Simulation summary

gaseous ScCl3(NH3), name: amminetrichloroscandium by CCSD(T)//ωB97X-D3(BJ) (remark: not checked against measurements) → IE_v 11.12 eV, adiabatic ionization energy 10.33 eV, EA_vert 0.33 eV, EA_adiab 0.49 eV, VDE (anion) 1.33 eV
gaseous Zn(NEt2)2, name: bis(diethylamido)zinc by ωB97M-V//ωB97X-D3(BJ) (remark: not checked against measurements) → IE_v 7.35 eV, adiabatic ionization energy 7.13 eV
gaseous Ir(acac)(CO)2, name: (acetylacetonato)dicarbonyliridium by r2SCAN-D4//ωB97X-D3(BJ) (remark: not checked against measurements) → IE_v 8.16 eV, adiabatic ionization energy 8.13 eV, EA_vert 0.38 eV, EA_adiab 0.75 eV, VDE (anion) 0.89 eV
gaseous PCl2(NHtBu), name: (tert-butylamino)dichlorophosphine by PBE0-D3(BJ)//ωB97X-D3(BJ) (remark: not checked against measurements) → IE_v 9.17 eV, adiabatic electron affinity (anion is a weakly bound complex of fragments) 1.12 eV, anion VDE (anion is a weakly bound complex of fragments) 3.81 eV
gaseous CaF, name: calcium monofluoride by PBE0-D3(BJ)//ωB97X-D3(BJ) (remark: not checked against measurements) → IE_v 5.92 eV, adiabatic ionization energy 5.84 eV, EA_vert 0.92 eV, EA_adiab 0.93 eV, VDE (anion) 0.97 eV
gaseous IrCl2, name: iridium dichloride by PBE0-D3(BJ)//ωB97X-D3(BJ) (remark: not checked against measurements) → IE_v 9.80 eV, adiabatic ionization energy 9.77 eV, EA_vert 2.83 eV, EA_adiab 2.94 eV, VDE (anion) 3.08 eV
gaseous Hf(OH)4, name: tetrahydroxohafnium by B2GP-PLYP-D3(BJ)//ωB97X-D3(BJ) (remark: not checked against measurements) → IE_v 11.11 eV, adiabatic ionization energy 10.53 eV
gaseous IrCp(N2), name: (cyclopentadienyl)(dinitrogen)iridium by B2GP-PLYP-D3(BJ)//ωB97X-D3(BJ) (remark: not checked against measurements) → IE_v 6.77 eV, adiabatic ionization energy 6.62 eV, EA_vert 1.22 eV, EA_adiab 1.54 eV, VDE (anion) 1.65 eV
gaseous CoMe(CO)3, name: tricarbonyl(methyl)cobalt by ωB97M-V//ωB97X-D3(BJ) (remark: not checked against measurements; the double hybrid and the other functionals disagree; a ground state's spin is unsure) → IE_v 7.48 eV, adiabatic ionization energy 7.05 eV, EA_vert 0.77 eV, EA_adiab 1.47 eV
gaseous SrO, name: strontium monoxide by ωB97M-V//ωB97X-D3(BJ) (remark: not checked against measurements) → IE_v 6.33 eV, adiabatic ionization energy 6.24 eV, EA_vert 0.63 eV, EA_adiab 0.66 eV, VDE (anion) 0.72 eV
gaseous CH2I, name: iodomethyl radical by CCSD(T)//ωB97X-D3(BJ) (remark: not checked against measurements) → IE_v 8.26 eV, EA_vert 0.47 eV, EA_adiab 1.12 eV, VDE (anion) 1.90 eV
gaseous IrMe(CO)3, name: tricarbonyl(methyl)iridium by r2SCAN-D4//ωB97X-D3(BJ) (remark: not checked against measurements) → IE_v 8.63 eV, adiabatic ionization energy 8.61 eV, EA_vert 1.22 eV, EA_adiab 1.49 eV, VDE (anion) 1.49 eV
gaseous LaEtCl2, name: dichloro(ethyl)lanthanum by CCSD(T)//ωB97X-D3(BJ) (remark: not checked against measurements) → IE_v 8.63 eV, adiabatic ionization energy 7.64 eV, EA_vert 0.85 eV, EA_adiab 1.05 eV, VDE (anion) 1.24 eV
gaseous TiCl4(SMe2), name: tetrachloro(dimethyl sulfide)titanium by B2GP-PLYP-D3(BJ)//ωB97X-D3(BJ) (remark: not checked against measurements) → IE_v 9.69 eV, adiabatic ionization potential (cation consists of loosely bound fragments) 8.73 eV, EA_vert 1.95 eV, EA_adiab 2.45 eV, VDE (anion) 2.78 eV
gaseous Si(O)H2, name: dihydridooxosilicon by PBE0-D3(BJ)//ωB97X-D3(BJ) → IE_v 10.69 eV
gaseous RhCl(CO)2, name: dicarbonylchlororhodium by ωB97M-V//ωB97X-D3(BJ) (remark: not checked against measurements) → IE_v 9.50 eV, adiabatic ionization energy 9.17 eV, EA_vert 1.68 eV, EA_adiab 2.17 eV, VDE (anion) 2.72 eV
gaseous SnH3(iPr), name: trihydrido(isopropyl)tin by CCSD(T)//ωB97X-D3(BJ) (remark: not checked against measurements) → IE_v 9.61 eV, adiabatic ionization potential (cation consists of loosely bound fragments) 8.41 eV
gaseous ZnCp2, name: bis(cyclopentadienyl)zinc by PBE0-D3(BJ)//ωB97X-D3(BJ) (remark: not checked against measurements) → IE_v 7.55 eV, adiabatic ionization energy 7.36 eV, AEA (anion rearranges) 0.53 eV, E(neutral) − E(anion) at the rearranged anion geometry 1.80 eV
gaseous SnH3, name: tin trihydride by CCSD(T)//ωB97X-D3(BJ) (remark: not checked against measurements) → IE_v 8.36 eV, adiabatic ionization energy 7.62 eV, EA_vert 1.32 eV, EA_adiab 1.89 eV, VDE (anion) 2.32 eV
gaseous BOF2, name: difluorooxoboron by PBE0-D3(BJ)//ωB97X-D3(BJ) (remark: not checked against measurements) → IE_v 13.83 eV, adiabatic ionization energy 13.11 eV, EA_vert 2.97 eV, EA_adiab 3.53 eV, VDE (anion) 4.15 eV
gaseous Mo(PF3)4, name: tetrakis(trifluorophosphine)molybdenum by r2SCAN-D4//ωB97X-D3(BJ) (remark: not checked against measurements) → IE_v 8.81 eV, adiabatic ionization energy 8.20 eV, EA_vert 1.89 eV, EA_adiab 2.37 eV, VDE (anion) 2.76 eV
gaseous ZrHF, name: fluorohydridozirconium by CCSD(T)//ωB97X-D3(BJ) (remark: not checked against measurements) → IE_v 7.14 eV, adiabatic ionization energy 7.04 eV
gaseous GeF3(NH2), name: aminotrifluorogermane by PBE0-D3(BJ)//ωB97X-D3(BJ) (remark: not checked against measurements) → IE_v 11.60 eV, adiabatic ionization energy 10.66 eV, EA_adiab 0.78 eV, VDE (anion) 3.15 eV
gaseous InMe2(Me-amd), name: (N,N'-dimethylacetamidinato)dimethylindium by B2GP-PLYP-D3(BJ)//ωB97X-D3(BJ) (remark: not checked against measurements) → IE_v 7.59 eV, adiabatic ionization energy 7.23 eV